a Si dangling bond (backed by three O) with added S near the interface of SiO2 on Si0.75Ge0.25(001) strained to Si, 3.6 Å into the amorphous SiO2 from interface 2 by HISS (remark: one site in one model; a lower structure may be missing; the same calculation in HSE06 missed its lab check) -> E_t − E_v (0/-1), Si₀.₇₅Ge₀.₂₅ 0.29 eV